Task: estimate the PBEsol result for a neutral Zn vacancy (V$_\text{Zn}$) (4-fold site) in tetragonal Ba$_{2}$MgAu$_{4}$Zn$_{3}$ (space group P$\bar{4}$m2) (30-atom supercell).
Answer: density of states within about 0.4 eV of the Fermi level 0.484 states/eV per atom

Task: estimate the PBEsol result for cubic TiCu$_{2}$Al (space group Fm$\bar{3}$m).
Answer: density of states within about 0.4 eV of the Fermi level 0.445 states/eV per atom

Q: What does OFR2 give for tetragonal MgTi$_{2}$Nb (space group P4/mmm)?
A: The density of states within about 0.4 eV of the Fermi level is 1.300 states/eV per atom.

Q: What does PBEsol give for Sr3Ga8 (space group C2/m)?
A: The density of states within about 0.4 eV of the Fermi level is 0.389 states/eV per atom.

Task: estimate the HSE12 result for monoclinic Ge$_{3}$SiC (space group Cm).
Answer: density of states within about 0.4 eV of the Fermi level 0.009 states/eV per atom

Task: estimate the HSE06 result for a neutral Ir-on-Si antisite in TiIrSi (space group Pnma) (24-atom cell).
Answer: density of states within about 0.4 eV of the Fermi level 0.414 states/eV per atom

Task: estimate the r²SCAN+rVV10 result for a neutral Ni antisite on the Sn site (Ni$_\text{Sn}$) (site 2 of 2) in orthorhombic Ni$_{3}$Ag$_{3}$Sn$_{2}$ (space group Pmm2) (32-atom supercell).
Answer: density of states within about 0.4 eV of the Fermi level 0.665 states/eV per atom

Q: What does HSE06 give for a neutral Ag vacancy (V$_\text{Ag}$) (next to 5 Ag, 2 Sc and 3 Y) in orthorhombic YScAg$_{4}$ (space group Cmmm) (36-atom supercell)?
A: The density of states within about 0.4 eV of the Fermi level is 0.360 states/eV per atom.

Task: estimate the SOGGA result for Y4CNSe2 (space group P2/m).
Answer: density of states within about 0.4 eV of the Fermi level 0.251 states/eV per atom

Q: What does HSE06 give for a Ga substitutional on Al (Ga$_\text{Al}$) in cubic NbMnIrAl (space group F$\bar{4}$3m) (x_Ga = 12.5%) (remark: doubtful: the average over energy may be far from the value at the Fermi level itself, and can even change the other way)?
A: The density of states within about 0.4 eV of the Fermi level is 0.013 states/eV per atom.

Task: estimate the r²SCAN+SOC result for an Al substitutional on Si (Al$_\text{Si}$) (next to 3 Hf, 1 Si and 5 Ti) in monoclinic Hf$_{2}$Ti$_{3}$Si$_{4}$ (space group P2$_{1}$/c) (x_Al = 6.25%).
Answer: density of states within about 0.4 eV of the Fermi level 0.591 states/eV per atom

Q: What does MS-PBEl give for Sr substituting for In in phi-AgIn2 (space group I4/mcm) (1 in 16)?
A: The density of states within about 0.4 eV of the Fermi level is 0.368 states/eV per atom.

Task: estimate the MS0 result for a Sb substitutional on Si (Sb$_\text{Si}$) in tetragonal CaAlSi (space group I4$_{1}$md) (substituted fraction x = 1/10).
Answer: density of states within about 0.4 eV of the Fermi level 0.296 states/eV per atom

Q: What does r²SCAN give for a neutral W-on-Mo antisite in Ta2WMo (space group Fm-3m) (32-atom cell)?
A: The density of states within about 0.4 eV of the Fermi level is 0.735 states/eV per atom.

Task: estimate the PBEsol result for a neutral N vacancy (V$_\text{N}$) (site 2 of 2) in tetragonal Ti$_{5}$CN$_{4}$ (space group I4/mmm) (50-atom supercell).
Answer: density of states within about 0.4 eV of the Fermi level 0.377 states/eV per atom

Q: What does LDA give for a neutral Cu vacancy (V$_\text{Cu}$) in cubic Ti$_{3}$Cu$_{2}$O (space group P4$_{1}$32) (24-atom supercell)?
A: The density of states within about 0.4 eV of the Fermi level is 0.981 states/eV per atom.

Task: estimate the r²SCAN+SOC result for a neutral Sc antisite on the Ag site (Sc$_\text{Ag}$) in tetragonal Sc$_{2}$AgSi$_{2}$ (space group P4/mbm) (30-atom supercell).
Answer: density of states within about 0.4 eV of the Fermi level 0.457 states/eV per atom

Task: estimate the PBEsol result for an Al substitutional on Ge (Al$_\text{Ge}$) (site 2 of 3) in monoclinic LaPtGe$_{3}$ (space group P2/m) (x_Al = 16.7%).
Answer: density of states within about 0.4 eV of the Fermi level 0.405 states/eV per atom

Q: What does HSE06 give for a neutral Sr interstitial in SrCu (space group Pnma) (32-atom cell)?
A: The density of states within about 0.4 eV of the Fermi level is 0.491 states/eV per atom.

Q: What does HISS give for a Hf substitutional on Ti (Hf$_\text{Ti}$) (14-fold site) in hexagonal Ti$_{6}$BSb$_{2}$ (space group P$\bar{6}$2m) (substituted fraction x = 1/18)?
A: The density of states within about 0.4 eV of the Fermi level is 0.271 states/eV per atom.

Task: estimate the r²SCAN+rVV10 result for a neutral Ir vacancy in Ba2IrMnO6 (space group Fm-3m) (40-atom cell).
Answer: density of states within about 0.4 eV of the Fermi level 0.435 states/eV per atom, spin polarisation near the Fermi level 56.23 %, net spin moment of the cell 20.09 μB and largest spin moment on one atom 3.200 μB

Q: What does r²SCAN give for a Eu substitutional on Ba (Eu$_\text{Ba}$) (site 2 of 2) in trigonal Ba$_{3}$Hf$_{2}$BiO$_{9}$ (space group P$\bar{3}$) (substituted fraction x = 1/9) (remark: doubtful: the average over energy may be far from the value at the Fermi level itself, and can even change the other way)?
A: The density of states within about 0.4 eV of the Fermi level is 0.190 states/eV per atom.

Q: What does PBEsol give for a neutral Rh-on-Pt antisite in RhPt (space group P4/nmm) (32-atom cell)?
A: The density of states within about 0.4 eV of the Fermi level is 1.490 states/eV per atom.

Task: estimate the BEEF-vdW result for a Zr substitutional on Ta (Zr$_\text{Ta}$) (site 1 of 2) in tetragonal Ta$_{3}$Nb$_{4}$ (space group I4/mmm) (substituted fraction x = 1/15).
Answer: density of states within about 0.4 eV of the Fermi level 1.451 states/eV per atom

Task: estimate the HSE06 result for a neutral O vacancy (V$_\text{O}$) (site 1 of 5) in trigonal Zr$_{2}$O (space group P312) (36-atom supercell).
Answer: density of states within about 0.4 eV of the Fermi level 0.291 states/eV per atom

Task: estimate the vdW-DF-C09 result for neutral interstitial Li (Li$_\text{i}$) in trigonal Pt$_{4}$SSe$_{7}$ (space group P3m1) (36-atom supercell).
Answer: density of states within about 0.4 eV of the Fermi level 0.297 states/eV per atom

Task: estimate the HSE06 result for In substituting for Sn in Cu2Sn (space group P4/nmm) (1 in 8).
Answer: density of states within about 0.4 eV of the Fermi level 0.257 states/eV per atom

Q: What does PBEsol give for a Zn substitutional on Co (Zn$_\text{Co}$) in Heusler FeCo$_{2}$Ge (space group Fm$\bar{3}$m) (substituted fraction x = 1/16)?
A: The density of states within about 0.4 eV of the Fermi level is 1.056 states/eV per atom, the net spin moment of the cell is 42.24 μB and the largest spin moment on one atom is 2.764 μB.

Task: estimate the r²SCAN result for orthorhombic SrCa$_{2}$Au (space group Pnma).
Answer: density of states within about 0.4 eV of the Fermi level 0.877 states/eV per atom

Q: What does r²SCAN give for tetragonal Zr$_{2}$Co (space group I4/mcm)?
A: The density of states within about 0.4 eV of the Fermi level is 1.030 states/eV per atom.

Task: estimate the PBEsol result for tetragonal Zr$_{2}$MnPt$_{9}$ (space group P4/mmm).
Answer: density of states within about 0.4 eV of the Fermi level 0.533 states/eV per atom, spin polarisation near the Fermi level 21.30 % and largest spin moment on one atom 3.983 μB

Q: What does r²SCAN+SOC give for a neutral C vacancy (Vac$_\text{C}$) (next to 2 Ti, 3 V and 1 Zr) in triclinic ZrTi$_{2}$V$_{3}$C$_{6}$ (space group P$\bar{1}$) (24-atom supercell)?
A: The density of states within about 0.4 eV of the Fermi level is 0.403 states/eV per atom.